{"formula": "ZnVO5P", "sg": "C2/c", "xc": "r2SCAN+U", "computed band gap [eV]": 1.23}
{"formula": "Sc3VO6", "sg": "R-3", "xc": "hybrid DFT (HSE06)", "computed band gap [eV]": 2.93}
{"formula": "Pb3SeS2", "sg": "C2/c", "xc": "hybrid DFT (HSE06)", "computed band gap [eV]": 0.77}
{"formula": "PtHgCs2Cl6", "sg": "I4/mmm", "xc": "r2SCAN+rVV10", "computed band gap [eV]": 1.50}
{"formula": "Sc8La7CaO24", "sg": "Pm", "xc": "hybrid DFT (HSE06)", "computed band gap [eV]": 0.00}
{"formula": "NbLa2BaN4", "sg": "Cmcm", "xc": "hybrid DFT (HSE06)", "computed band gap [eV]": 0.00}
{"formula": "MgGeP", "sg": "R-3m", "xc": "hybrid DFT (HSE06)", "computed band gap [eV]": 0.00}
{"formula": "Nb3N2", "sg": "R-3c", "xc": "hybrid DFT (HSE06)", "computed band gap [eV]": 0.00}
{"formula": "Bi7Sb5", "sg": "Cm", "xc": "hybrid DFT (HSE06)", "computed band gap [eV]": 0.00}
{"formula": "MoNbRbO6", "sg": "P3", "xc": "hybrid DFT (HSE06)", "computed band gap [eV]": 4.63}
{"formula": "Cs3TiCl6", "sg": "C2/c", "xc": "hybrid DFT (HSE06)", "computed band gap [eV]": 2.82}
{"formula": "Rb2Rh2USe6", "sg": "C2/m", "xc": "r2SCAN+rVV10", "computed band gap [eV]": 0.43}
{"formula": "KN2", "sg": "C2/m", "xc": "hybrid DFT (HSE06)", "computed band gap [eV]": 0.72}
{"formula": "BaMg3P4O14", "sg": "P2_1/c", "xc": "hybrid DFT (HSE06)", "computed band gap [eV]": 7.29}
{"formula": "Cs4Ge(P2S6)2", "sg": "C2/c", "xc": "hybrid DFT (HSE06)", "computed band gap [eV]": 3.19, "expt.": "Cs4Ge(P2S6)2 (monoclinic): band gap 3.1 eV"}
{"formula": "TlCsBr3", "sg": "R-3", "xc": "hybrid DFT (HSE06)", "computed band gap [eV]": 1.04}
{"formula": "Rb2AgTaS4", "sg": "Fddd", "xc": "hybrid DFT (HSE06)", "computed band gap [eV]": 3.50}
{"formula": "GaCoFeZr", "sg": "F-43m", "xc": "hybrid DFT (HSE06)", "computed band gap [eV]": 0.00}
{"formula": "HgNdCsTe3", "sg": "Cmcm", "xc": "hybrid DFT (HSE06)", "remark": "4f levels left out", "computed band gap [eV]": 1.70}
{"formula": "Ru2La2Ge2B", "sg": "C2/m", "xc": "DFT (r2SCAN)", "computed band gap [eV]": 0.00}
{"formula": "takedaite (Ca3B2O6)", "xc": "GW (G0W0 from r2SCAN)", "computed band gap [eV]": 7.94}
{"formula": "CoMoBaP2", "sg": "I-4m2", "xc": "DFT (r2SCAN)", "computed band gap [eV]": 0.00}
{"formula": "CaMo3O(PO4)3", "sg": "P21/m", "xc": "hybrid DFT (HSE06)", "computed band gap [eV]": 2.16}
{"formula": "Bi3AsTe2", "sg": "C2/c", "xc": "hybrid DFT (HSE06)", "computed band gap [eV]": 0.00}